Calculated properties

Task: estimate the r2SCAN+rVV10 result for Hf(OMe)4 adsorbed on amorphous HfO2 with 6.7 OH per nm² (associative (non-dissociative) adsorption at 0.84 nm⁻²) (remark: one small patch, and a learned potential made the glass).
Answer: shortest bond length between an O atom of the adsorbate and an Hf atom of the surface 2.19 Å, shortest bond length between an Hf atom of the adsorbate and an O atom of the surface 2.18 Å, closest H···O hydrogen-bonding contact, surface O-H as donor 1.74 Å, maximum adsorption-induced Hf–O bond length change 0.300 Å and maximum adsorption-induced C–O bond length change 0.024 Å